DFT results

Within PET-OMat-S+D3(BJ) (machine-learned potential), MgZnO2 (Pmc21) (+1% uniaxial strain along [100]) is found to have an energy relative to the unstrained cell of 0.420 meV/atom and a uniaxial stress, positive in tension of 1.119 GPa.
Within GFN1-xTB (tight binding), Ga5AlN6 (P3m1) (+2.4% biaxial strain in the (0001) plane) is found to have an energy relative to the unstrained cell of 9.373 meV/atom and a mean in-plane stress, positive in tension of 4.639 GPa.